Calculated properties

We ran r2SCAN meta-GGA on Ga4Al3 (P63/m) and found that its Fermi-level DOS projected onto Ga 4s orbitals (per eV per Ga atom) is 0.099, its Fermi-level DOS projected onto Ga 4p orbitals (per eV per Ga atom) is 0.27 and its Fermi-level DOS projected onto Al 3p orbitals (per eV per Al atom) is 0.23.
When NbCoRh (Cmcm) is calculated with r2SCAN meta-GGA, the Fermi-level DOS projected onto Nb 4d orbitals (per eV per Nb atom) is 0.64, the Fermi-level DOS projected onto Co 3d orbitals (per eV per Co atom) is 0.87 and the Fermi-level DOS projected onto Rh 4d orbitals (per eV per Rh atom) is 0.57.
We ran r2SCAN+rVV10 on Pd4SnSb12 (Im-3) and found that its Fermi-level DOS projected onto Pd 4d orbitals (per eV per Pd atom) is 0.31, its Fermi-level DOS projected onto Sn 5s orbitals (per eV per Sn atom) is 0.031, its Fermi-level DOS projected onto Sn 5p orbitals (per eV per Sn atom) is 0.76, its Fermi-level DOS projected onto Sb 5s orbitals (per eV per Sb atom) is 0.084 and its Fermi-level DOS projected onto Sb 5p orbitals (per eV per Sb atom) is 0.38.
We ran r2SCAN meta-GGA on Pt4Cu3Si (I4/mmm) and found that its Fermi-level DOS projected onto Pt 5d orbitals (per eV per Pt atom) is 0.29, its Fermi-level DOS projected onto Cu 3d orbitals (per eV per Cu atom) is 0.19 and its Fermi-level DOS projected onto Si 3p orbitals (per eV per Si atom) is 0.26.